Simulation summary

| crystal | case | method | remark | core-level Rh 3d5/2 binding energy (from the Fermi level, calibrated to one measured line) [eV] | core-level Rh 3d5/2 binding-energy shift (relative to the substrate's own line) [eV] |
|---|---|---|---|---|---|
| bare Rh(111) surface | surface Rh atom (bonded to 9 Rh, and to Cl and Mo of the adsorbate; 0.2 Å above the adsorbate-free surface's top heavy atom; one of 2 alike) beside intact adsorbed MoCl5, surface coverage 1.01 nm⁻² | PBEsol ΔSCF on r2SCAN+rVV10 geometries | its lab check passed, but had no case like this; includes a rearrangement of the slab | 307.05 | -0.16 |